DFT results

Within a learned potential (on structures that it relaxed and DFT didn't), scheelite-type BaWO4 (I41/a) (ion: H, by: interstitial, directions: 1) is found to have a ML-potential diffusion barrier for interstitial hydrogen along the most favourable path of 0.27 eV.
ZnAl6As4Se4 (F-43m, no. 216) was studied in DFT-HSE06, where its calculated minimum direct band gap equals 2.15 eV.
Within r2SCAN+rVV10, 1T-VSe2 (P-3m1, no. 164) (remark: the magnetic order is undecided) is found to have a largest site-resolved magnetic moment of 1.23 μ_B, a volume magnetization μ_0M of 0.20 T, a Fermi-level spin polarization magnitude of 83 % and a ferromagnetic stabilization energy relative to the lowest competing magnetic order of 3 meV per magnetic atom.
Within RPA, on RPBE's structures, the (001) surface of PaPdGa4Sb (P4/mmm) (sites: 2) is found to have an E_ads^RPA(CO) of -1.07 eV.
The (02-21) surface of MnCo6Ni6B (R-3, no. 148) was studied in DFT-r2SCAN, where its surface energy σ equals 2.23 J/m².
Sc2WAl3 (R-3m) was studied in DFT-r2SCAN, where its volume per atom equals 18.0 Å3/atom.
SrLa12Sn2MoO24 (P-1, no. 2) was studied in DFT-r2SCAN, where its theoretical density equals 5.93 g/cm³, its formation energy with respect to competing phases equals 107 meV/atom and its cohesive energy E_c equals 6.46 eV atom⁻¹.
CeCoSi (Pnma) was studied in DFT-r2SCAN, where its formation energy equals -0.61 eV atom⁻¹.
Rb8Al8O15(O2) (P1) was studied in DFT-r2SCAN, where its bulk modulus B equals 63 GPa.
Within r2SCAN+D4, LaCuI4 (P4/nbm) is found to have a bulk modulus B of 18 GPa.
Ir8Zn4GaSi3 (Pm-3m, no. 221) was studied in DFT-r2SCAN, where its volume per atom equals 13.2 Å3/atom.
Within r2SCAN+rVV10, SrPdF6 (R-3, no. 148) is found to have a net spin moment of 0.00 μ_B/atom.
Within G0W0 with spin-orbit coupling, Li6AcSb3 (R-3m, no. 166) is found to have a calculated band-gap energy of 0.76 eV.
The (112) surface of LaIr2Ga2 (P4/nmm, no. 129) was studied in DFT-r2SCAN, where its work function equals 3.98 eV.
Within learned potential, on a structure that it relaxed and DFT didn't, the (001) surface of Mn3Rh4PdAgIn3 (P21, no. 4) (slab: large) is found to have an O adsorption energy from a machine-learned potential (geometry optimized with that potential, not DFT) of 0.60 eV, a MLIP adsorption energy of CO at the MLIP-relaxed geometry, without DFT relaxation of -0.81 eV and a machine-learning force field (MLFF) ΔE_ads(O) − ΔE_ads(CO) after MLFF relaxation with no DFT refinement of 1.41 eV.
The (001) surface of MnRh2ZnSb (P4/nmm, no. 129) was studied in RPBE (remark: on (001), next to Mn and Sb), where its RPBE dissociative adsorption energy of O2 (adjacent fragments) equals -2.95 eV.
Within r2SCAN with independent particles and HSE06's gap, MgBe2(PO4)2 (C2/c, no. 15) (gap: HSE06, wavelength: 589, thickness: 500) is found to have a variation of the optical absorption onset with polarisation of 0.28 eV, an absorption coefficient at 589 nm of 0.00 per μm, a theoretical maximum solar cell efficiency for a film 500 nm thick of 0.0 %, a high-frequency dielectric constant ε_∞ in the independent-particle approximation of 2.43 and an Abbe coefficient of 92.6.
GaAl3O6 (R-3) was studied in DFT-r2SCAN, where its net spin moment equals 0.00 μ_B/atom.
BaGe4O9 (Pnc2, no. 30) was studied in DFT-r2SCAN, where its bulk modulus B equals 97 GPa.
The (114) surface of Sr4Mg3 (I4/mmm, no. 139) was studied in DFT-r2SCAN, where its work function equals 2.64 eV.
The (201) surface of Pd6Au3H (Pmmn, no. 59) was studied in DFT-r2SCAN, where its work function equals 5.10 eV.
The (310) surface of Pd6SiSb (Pmc21, no. 26) was studied in DFT-r2SCAN, where its surface energy σ equals 1.25 J/m².
SbTeS (P-1, no. 2) was studied in r2SCAN+rVV10, where its G-modulus equals 10 GPa and its Young's modulus of elasticity equals 26 GPa.
PbO2 (P21/c) was studied in DFT-r2SCAN, where its formation energy equals -0.96 eV atom⁻¹. In the lab, PbO2 (rutile, P42/mnm) shows a formation enthalpy of -277 kJ/mol, or -0.957 eV/atom (298 K).
Ba8Ta14WTcO48 (P312, no. 149) was studied in HSE06, on the structure from r2SCAN, where its ion-clamped dielectric constant equals 3.57.
Within DFT-r2SCAN, Ta2ZnN (P-3m1) is found to have a formation energy of -0.65 eV atom⁻¹.
Within DFT-r2SCAN, LiIr2Sn2Ge2 (Cmce) is found to have a theoretical density of 10.81 g/cm³, a formation energy with respect to competing phases of 101 meV/atom, a cohesive energy E_c of 4.55 eV atom⁻¹ and a total density of states (TDOS) at E_F of 0.24 per eV per atom.
Within DFT-r2SCAN, the (102) surface of Hf2Ge3Si (Amm2, no. 38) (remark: on the Si side of (102), next to Hf and Si) is found to have an energy barrier for dissociating gaseous H2 on the surface (r²SCAN) of 0.32 eV, a DFT-r2SCAN reaction barrier for H2 dissociation from the adsorbed molecular precursor of 0.40 eV and a r2SCAN TS energy for H2 dissociation relative to the gas-phase molecule and clean surface of 0.32 eV.
GaAlP2 (Pna21, no. 33) was studied in DFT-r2SCAN, where its G-modulus equals 53 GPa and its Young's modulus of elasticity equals 133 GPa.
The (110) surface of IrBe4Al (F-43m, no. 216) was studied in DFT-r2SCAN, where its work function equals 4.67 eV.
Within DFT-r2SCAN, Ga3O3(PO4) (R3m, no. 160) is found to have a bulk modulus B of 174 GPa.
Within DFT-HSE06, InSb3O6 (P-1) is found to have a calculated band-gap energy of 3.35 eV.